First-principles data

Calculations on LuPtSn (space group P-62m, No. 189) with PET-OMAD-S (machine-learned potential) yield an E_f of -1.08 eV per atom.